[LDA] Sr2TiSnO6 in Fm-3m, cubic (remark: doubtful: it includes the strain energy of another functional's geometry): energy of mixing from SrTiO3 and SrSnO3 in the Pm-3m structure = -3.025 meV/atom